Simulation summary

1. O2_i molecule in a-In-Ga-Zn-O at an In:Ga:Zn atomic ratio of 4:1:1, relative to O2 gas with EF at the conduction band minimum, for a void-adjacent site whose q = 0 configuration is triplet O2 with neither O metal-bound: HSE06 (remark: a learned potential made the glass; not checked against measurements, and a related check on crystals missed; without dispersion; one site in one model) formation energy (charge 0) 1.19 eV, formation energy (charge -1) 0.79 eV, formation energy (charge -2) 0.10 eV
2. alpha-quartz SiO2 in P3221, Ag-on-Si substitution, ground-state structure at each charge state q: HSE06 (remark: the supercell may bias an open shell's anisotropy; a doubtful electronic state; depends on the cell's size; not checked against measurements) transition level above the valence band top at a hydrostatic volume change of -1.5% (0/-1) 2.143 eV, transition level above the valence band top at a hydrostatic volume change of +1.5% (0/-1) 2.055 eV, transition level above the valence band top at +2% biaxial strain in the (001) plane (0/-1) 2.175 eV, transition level above the valence band top at -1% strain under uniaxial stress along [100] in the most favourable orientation (0/-1) 2.107 eV, transition level above the valence band top at +1% strain under uniaxial stress along [100] in the most favourable orientation (0/-1) 2.110 eV
3. Sn-O bond-breaking reaction in aqueous etching of Sn silicate by the F⁻ ion (cluster model Sn(OH)3-OSi(OH)3), 3 added explicit waters, c(etchant) = 1 mol/L, via initial addition of the new group to the metal: ωB97M-V/C-PCM//B3LYP-D4 (remark: this method missed its lab check; includes the metal's uptake of water; the metal may hold too few waters; forms with a further bridge, which can be much lower, were left out) Gibbs energy of the reactant complex relative to the separated reactants (25 °C) -40.5 kJ/mol, Gibbs energy of the first transition state relative to the separated reactants (Sn-F forms, 25 °C) -28.0 kJ/mol, Gibbs energy of the first intermediate relative to the separated reactants (with the bond whole and a new group other than water on the metal, 25 °C) -86.6 kJ/mol, Gibbs energy of the second transition state relative to the separated reactants (2 H transfers, 25 °C) -54.1 kJ/mol, Gibbs energy of the second intermediate relative to the separated reactants (with the bond whole and a new group other than water on the metal, 25 °C) -72.7 kJ/mol, Gibbs energy of the third transition state relative to the separated reactants (Sn-O breaks, 25 °C) -55.7 kJ/mol
4. rutile TiO2 with 2 Al_Ti and 1 V_O per 16-f.u. cell, most energetically favorable configuration examined, (101) film epitaxially constrained to the MoO2 lattice, symmetry P1: PBEsol (remark: not checked against measurements; the rutile cell can't hold a distortion that may lower it; for one orientation of the dopants) lowest zone-center optical phonon (47-atom cell, no LO-TO splitting) 49 cm-1, highest zone-center optical phonon (47-atom cell, no LO-TO splitting) 853 cm-1
5. planar-constrained hexagonal h-GaN with 45.8% of the cations replaced by Sc, cell and ions relaxed to zero stress, single Ga26Sc22N48 SQS cell: r2SCAN (remark: the same calculation in HSE06 missed its lab check) theoretical band gap (counting any defect levels) 2.0 eV
6. two H sitting in one O vacancy of amorphous Ga2O3, avg. over sites: r2SCAN + transition-state theory (remark: a learned potential made the glass; not checked against measurements) log10 of the lowest-barrier hop's rate per second (charge 0, from two H on metals to one H on metal and a hydroxyl, at 100 °C) -3.7, log10 of the lowest-barrier hop's rate per second (charge 0, from two H on metals to one H on metal and a hydroxyl, at 250 °C) 1.1, log10 of the lowest-barrier hop's rate per second (charge 0, from two H on metals to one H on metal and a hydroxyl, at 400 °C) 3.9
7. pre-reaction complex for the gas-phase abstraction reaction WF6 + CH3 → WF5 + CH3F, in the doublet electronic state: PBE0-D3(BJ)//ωB97X-D3(BJ) (remark: not checked against measurements; strong spin-orbit coupling is left out) enthalpy at 298 K relative to the separated reactants -0.4 kJ/mol
8. am-HfO2 with a surface OH concentration of 6.7 per nm², surface Hf atom (bonded to 6 O; 3.3 Å below the surface's top heavy atom; one of 4 alike): HSE06 ΔSCF on r2SCAN+rVV10 geometries (remark: its lab check passed, but had no case like this; one small patch, and a learned potential made the glass; its calibration, in a metal, may not carry over; less sure for a transition metal in a compound) core-level Hf 4f7/2 binding energy (from the vacuum level, calibrated to one measured line) 20.78 eV
9. P42/nmc tetragonal ZrO2, Fe on 12.5% of cation sites, compensating O vacancies on 3.12% of O sites, cell and ions relaxed to zero stress, single Zr28Fe4O62 SQS cell: LDA (remark: the same calculation in r2SCAN+rVV10 missed its lab check; the tetragonal cell is distorted, and is tetragonal only on average) energy relative to the polar Pca21 phase -40.1 meV per formula unit
10. CH3CH(CH2)NCHCNC(CH2)CH2 adsorbed on Ni-terminated δ-Ni2Si(100) (axes b < a < c): rev-vdW-DF2 (remark: this method missed its lab check) formation energy (against CH4(g), NH3(g) and H2(g)) 8.40 eV
11. process HF + Ti(OH)3(OSi(OH)3) → Si(OH)4 + TiF(OH)3 in the aqueous phase, purely implicit solvation in pure water, undissociated molecules at 1 M: r2SCAN-D4/SMD//B3LYP-D4 (remark: checked against only a few measurements; the continuum hydrates HF too weakly) Gibbs energy of reaction at 25 °C -47.1 kJ/mol
12. Se + Hf system (two neutral atoms in free space), positive sign corresponds to δ+ on Hf, lowest electronic state obtained: scalar-relativistic r2SCAN dipole moment (1.4 Å apart) -0.41 D, dipole moment (1.5 Å apart) 1.08 D, dipole moment (1.6 Å apart) 1.78 D, dipole moment (1.8 Å apart) 2.71 D, dipole moment (2 Å apart) 3.48 D, dipole moment (2.2 Å apart) 4.30 D
13. Cu in Fm-3m, (111) cleavage with Mn replacing Cu atoms at the fracture plane, Mn coverage 4.52 atoms nm⁻² or 1 per 4 primitive 1×1 cells, no net cell charge, cleavage through a 2.06 Å interlayer gap: r2SCAN traction (at a rigid opening of 2.2 Å) 3.98 GPa
14. a-InGaZnO4 model prepared by cooling at 270 K/ps, O atom (bonded to 1 In, 1 Ga and 1 Zn; 2.79 Å from the defect) at interstitial H (charge +1; as a hydroxyl; nearest metals Zn at 2.4 Å, In at 2.6 Å, Ga at 2.6 Å, In at 2.8 Å and In at 2.9 Å): r2SCAN (remark: not checked against measurements; a learned potential made the glass; without the cell's charged background, about 0.2 eV higher per unit of positive charge; with the core hole its sign may differ) initial-state O 1s binding-energy shift (relative to its element's mean in the defect-free film) 0.33 eV, initial-state O 1s binding-energy shift (relative to the same atom without the defect) 0.28 eV
15. gas-phase dissociative electron attachment e⁻ + dmbd → CH3C(CH2)C(CH2)2 + H⁻, parent molecule: 2,3-dimethyl-1,3-butadiene: ωB97M-V//ωB97X-D3(BJ) (remark: not checked against measurements) thermochemical threshold energy at 0 K 3.06 eV
16. YAl3N4 in Cm, Cu-on-Al substitution, ordered alloy, Wyckoff position 2a, coordinated by 4 N at an average distance of 1.96 Å: DD-RSH-CAM (remark: less sure for a partly filled d or f shell; the carriers may be the host's own; a charge may not be stable; this method missed its lab check) transition level above valence band (+4/+3) 0.53 eV, transition level below conduction band (+4/+3) 3.74 eV
17. gaseous Sb(OEt)2⁺, singlet, cation of: diethoxoantimony: ωB97X-D3(BJ) zero-point energy 3.861 eV
18. MoO(C2H5)Cl2* fragmentation step giving MoOCl2* + C2H5* on an Mo(110) slab: harmonic transition-state theory on RPBE//rev-vdW-DF2 (remark: the saddle is mainly another motion than the bond's breaking; further bonds break past the saddle) log10 of the forward rate constant in s⁻¹ (200 °C) 8.0, log10 of the forward rate constant in s⁻¹ (300 °C) 8.7, log10 of the forward rate constant in s⁻¹ (400 °C) 9.2, log10 of the backward rate constant in s⁻¹ (300 °C, per site at unit coverages) 5.8
19. diamond cubic Si, Au at an interstitial site, total magnetic moment 1 μB for q = 0 and 0 μB for q = -1, metastable configuration at q = 0: HISS (remark: one charge is never the lowest (negative U); this method missed its lab check) transition level above valence band (0/-1) 0.96 eV, transition level below conduction band (0/-1) 0.46 eV
20. SiI4 adsorbate on NbSi2(10-12), Si-terminated: rev-vdW-DF2 (remark: some starts fell apart, so it may be short-lived) shortest bond from adsorbate I to surface Nb 2.99 Å, longest I-Si bond length within the adsorbate 2.59 Å
21. SiCl4 on hydroxylated w-ZnO(0001) with 5.6 bridge-bonded OH per nm², molecularly adsorbed at 0.92 per nm²: r2SCAN+rVV10 (remark: the slab has an unscreened polarization field; at best metastable, as a reacted form is lower in r2SCAN+rVV10; a bond of the surface opens) net Bader charge on the adsorbate 0.01 e, vacuum level shift on adsorption 1.86 eV
22. C in Fd-3m, O on C's site next to a vacancy of C, charge -1, spin 3/2, about Cs symmetry, nucleus: C with 4 C at 1.53 to 1.55 Å, 2.35 Å from the atom with the most spin: r2SCAN on HSE06 geometries (remark: the ground state is unsure) net spin on the atom (in its Voronoi cell) 0.033 electrons
23. N_O in amorphous In-Ga-Zn-O (In:Ga:Zn = 1:4:1), at an O position whose bonds measured 1.81 and 1.87 Å to Ga and 1.94 Å to Zn before the defect was introduced: DD-PBE0 (remark: a learned potential made the glass; not checked against measurements, and a related check on crystals missed; a single hole may be bound too weakly; one site in one model) transition level below conduction band (+1/0) 1.72 eV, transition level below conduction band (0/-1) 1.53 eV, transition level above valence band (+1/0) 2.44 eV, transition level above valence band (0/-1) 2.63 eV
24. acid ionization of [In(C3H4N2)(H2O)5]³⁺ in water to H⁺ and the conjugate base [In(C3H4N2)(OH)(H2O)4]²⁺, ligand, in any protonation state: imidazole: ωB97M-V/C-PCM//B3LYP-D4 with no outer waters and a literature proton hydration energy (remark: the same calculation in ωB97M-V/SMD missed its lab check) pKa at 25 °C -6.4
25. amorphous In-Zn-O with In:Zn = 1:2, O atom (bonded to 2 In and 2 Zn at 1.98 to 2.09 Å), melt-quench model no. 2, without defects: r2SCAN with semicore states (remark: such values missed their lab check; a learned potential made the glass) quadrupole coupling C_Q of ¹⁷O 1.96 MHz
26. 6-atom Cu cluster on the bare, p(2×2)-reconstructed Ge(100) surface with buckled dimers, putative global minimum, unreacted with the surface: rev-vdW-DF2 (remark: the same calculation in r2SCAN+rVV10 missed its lab check; an atom lies within the surface; includes the cost of raising sunken adatoms to the surface) binding energy per atom against isolated adatoms (positive if bound) 0.42 eV
27. interstitial H near the interface in model 2 of a-SiO2 on a-InGaZnO4, within amorphous SiO2, 0.4 Å off interface 2, attached to 1 O in charge state q = +1, to 1 Zn in charge state q = -1: HSE06 (remark: one site in one model; a metastable level; the H stays a proton, with its electrons on the stack's own atoms; its depth differs with its charge; this method missed its lab check; includes rebonding) vertical level above valence band of amorphous InGaZnO4 (charge -1 to 0) 0.10 eV, relaxation energy after the vertical transition (charge -1 to 0) 2.04 eV, mass-weighted displacement ΔQ between the charge states (0/-1) 11.8 amu^½ Å
28. adsorbed HCl on 4H-SiC(0001):OH with every surface Si site bearing one OH, molecularly adsorbed at 1.02 per nm²: RPBE-D3//r2SCAN+rVV10 (remark: not checked against measurements; an idealized termination) adsorption energy (negative if bound) -0.29 eV
29. breakup of the free negative ion TaCl2(NH2)⁻ into TaCl(NH2)⁻ and Cl fragments: ωB97M-V//ωB97X-D3(BJ) (remark: not checked against measurements; a ground state's spin is unsure) dissociation energy at 0 K 4.85 eV
30. bare AlN(10-10), Cl atom (in BCl2; bonded to B) of reacted BCl3 (split into BCl2 (on Al and N) and Cl (on Al)), coverage 1.08 per nm²: PBEsol ΔSCF on r2SCAN+rVV10 geometries (remark: its lab check passed, but had no case like this; other products may be lower) core-level Cl 2p3/2 binding energy (from the vacuum level of the adsorbate-free surface, calibrated to one measured line) 206.17 eV
31. (010) 180° DW in polar Pca21-phase Hf0.911Si0.089O2, tetragonal distortion of opposite sign in the two domains, polar layers at the same height, Pbca locally, 1 random configuration, cell size 168 sites: r2SCAN+rVV10 (remark: not checked against measurements) wall energy 18 mJ/m²
32. N-adatom-covered hexagonal MoSi2(10-11) (Si-terminated), A = 1.07 nm²: rev-vdW-DF2 (remark: lies above a mixture of thinner and denser layers in rev-vdW-DF2) work function (3.7 per nm²) 5.09 eV, mean Bader charge per adsorbate (3.7 per nm²) -1.98 e